{"compound": "Ti3Ru2Sn3", "space_group": "P-62m", "method": "r²SCAN", "EFG tensor eigenvalue Vzz for Ti [×10²¹ V/m²]": 5.22, "(Vxx − Vyy)/Vzz at the Ti site": 0.35, "Ti NQCC (absolute value) [MHz]": 31.2, "highest Ti NQR frequency [MHz]": 6.60, "EFG tensor eigenvalue Vzz for Ru [×10²¹ V/m²]": 2.40, "(Vxx − Vyy)/Vzz at the Ru site": 0.00}
{"compound": "Ca2InSi", "space_group": "P21/m", "method": "r²SCAN", "EFG tensor eigenvalue Vzz for In [×10²¹ V/m²]": 5.06, "(Vxx − Vyy)/Vzz at the In site": 0.74, "In NQCC (absolute value) [MHz]": 94.4, "highest In NQR frequency [MHz]": 15.0, "EFG tensor eigenvalue Vzz for Si [×10²¹ V/m²]": 0.19, "(Vxx − Vyy)/Vzz at the Si site": 0.65}
{"compound": "AgC₂O₆Tl", "space_group": "R-3", "method": "r²SCAN", "EFG tensor eigenvalue Vzz for O [×10²¹ V/m²]": -11.8, "(Vxx − Vyy)/Vzz at the O site": 0.99, "O NQCC (absolute value) [MHz]": 7.31, "highest O NQR frequency [MHz]": 1.94}
{"compound": "AgIn₃Ti₁₂", "space_group": "P4/mmm", "method": "r²SCAN", "EFG tensor eigenvalue Vzz for Ag [×10²¹ V/m²]": 1.26, "(Vxx − Vyy)/Vzz at the Ag site": 0.00}
{"compound": "B₂Ni₅P", "space_group": "I4/mcm", "method": "r²SCAN", "EFG tensor eigenvalue Vzz for B [×10²¹ V/m²]": -0.10, "(Vxx − Vyy)/Vzz at the B site": 0.00, "B NQCC (absolute value) [MHz]": 0.094, "highest B NQR frequency [MHz]": 0.047, "EFG tensor eigenvalue Vzz for P [×10²¹ V/m²]": 3.49, "(Vxx − Vyy)/Vzz at the P site": 0.00}
{"compound": "BaFN₂", "space_group": "Pmmn", "method": "r²SCAN", "EFG tensor eigenvalue Vzz for Ba [×10²¹ V/m²]": 1.26, "(Vxx − Vyy)/Vzz at the Ba site": 0.89, "Ba NQCC (absolute value) [MHz]": 7.22, "highest Ba NQR frequency [MHz]": 4.06, "EFG tensor eigenvalue Vzz for N [×10²¹ V/m²]": 5.01, "(Vxx − Vyy)/Vzz at the N site": 0.86}
{"compound": "Cu₃PuSe₃", "space_group": "R-3", "method": "r²SCAN", "EFG tensor eigenvalue Vzz for Cu [×10²¹ V/m²]": -1.04, "(Vxx − Vyy)/Vzz at the Cu site": 0.68, "Cu NQCC (absolute value) [MHz]": 5.56, "highest Cu NQR frequency [MHz]": 2.98, "EFG tensor eigenvalue Vzz for Se [×10²¹ V/m²]": 2.75, "(Vxx − Vyy)/Vzz at the Se site": 0.46}
{"compound": "Al₂Fe₂HfRh₂Ti", "space_group": "P-4m2", "method": "r²SCAN", "EFG tensor eigenvalue Vzz for Hf [×10²¹ V/m²]": 0.141, "(Vxx − Vyy)/Vzz at the Hf site": 0.00, "Hf NQCC (absolute value) [MHz]": 11.5, "highest Hf NQR frequency [MHz]": 2.46, "EFG tensor eigenvalue Vzz for Ti [×10²¹ V/m²]": 0.007, "(Vxx − Vyy)/Vzz at the Ti site": 0.00}
{"compound": "Cl₆Cs₂Ta", "space_group": "Fm-3m", "method": "r2SCAN+rVV10", "EFG tensor eigenvalue Vzz for Cs [×10²¹ V/m²]": -1.31, "(Vxx − Vyy)/Vzz at the Cs site": 0.00, "Cs NQCC (absolute value) [MHz]": 0.109, "highest Cs NQR frequency [MHz]": 0.023, "EFG tensor eigenvalue Vzz for Ta [×10²¹ V/m²]": -27.4, "(Vxx − Vyy)/Vzz at the Ta site": 0.00}
{"compound": "Ga₄Ir₅Y₂", "space_group": "Fmmm", "method": "r²SCAN", "EFG tensor eigenvalue Vzz for Y [×10²¹ V/m²]": 4.37, "(Vxx − Vyy)/Vzz at the Y site": 0.93, "EFG tensor eigenvalue Vzz for Ga [×10²¹ V/m²]": -11.3, "(Vxx − Vyy)/Vzz at the Ga site": 0.71, "Ga NQCC (absolute value) [MHz]": 46.6, "highest Ga NQR frequency [MHz]": 25.2}
{"compound": "AlCu₈Zn₂", "space_group": "Immm", "method": "r²SCAN", "EFG tensor eigenvalue Vzz for Zn [×10²¹ V/m²]": -2.71, "(Vxx − Vyy)/Vzz at the Zn site": 0.29, "Zn NQCC (absolute value) [MHz]": 8.01, "highest Zn NQR frequency [MHz]": 2.36, "EFG tensor eigenvalue Vzz for Al [×10²¹ V/m²]": -0.69, "(Vxx − Vyy)/Vzz at the Al site": 0.46}
{"compound": "F₆SnYb", "space_group": "R-3", "method": "r²SCAN", "EFG tensor eigenvalue Vzz for Sn [×10²¹ V/m²]": -0.21, "(Vxx − Vyy)/Vzz at the Sn site": 0.03, "EFG tensor eigenvalue Vzz for F [×10²¹ V/m²]": 11.6, "(Vxx − Vyy)/Vzz at the F site": 0.04}
{"compound": "TlCoVS3", "space_group": "P21/m", "method": "r²SCAN", "EFG tensor eigenvalue Vzz for Tl [×10²¹ V/m²]": 14.1, "(Vxx − Vyy)/Vzz at the Tl site": 0.61, "EFG tensor eigenvalue Vzz for Co [×10²¹ V/m²]": -4.40, "(Vxx − Vyy)/Vzz at the Co site": 0.31, "Co NQCC (absolute value) [MHz]": 44.7, "highest Co NQR frequency [MHz]": 9.49}
{"compound": "KTe₈V₅", "space_group": "C2/m", "method": "r2SCAN+rVV10", "EFG tensor eigenvalue Vzz for K [×10²¹ V/m²]": 1.16, "(Vxx − Vyy)/Vzz at the K site": 0.14, "K NQCC (absolute value) [MHz]": 1.70, "highest K NQR frequency [MHz]": 0.851}
{"compound": "Br₆HgRbY", "space_group": "P-31c", "method": "r2SCAN+rVV10", "EFG tensor eigenvalue Vzz for Br [×10²¹ V/m²]": -13.6, "(Vxx − Vyy)/Vzz at the Br site": 0.94, "Br NQCC (absolute value) [MHz]": 101, "highest Br NQR frequency [MHz]": 57.6}
{"compound": "CaLaMg₂", "space_group": "P4/mmm", "method": "r²SCAN", "EFG tensor eigenvalue Vzz for Ca [×10²¹ V/m²]": -0.40, "(Vxx − Vyy)/Vzz at the Ca site": 0.00, "Ca NQCC (absolute value) [MHz]": 0.396, "highest Ca NQR frequency [MHz]": 0.085, "EFG tensor eigenvalue Vzz for La [×10²¹ V/m²]": 2.65, "(Vxx − Vyy)/Vzz at the La site": 0.00}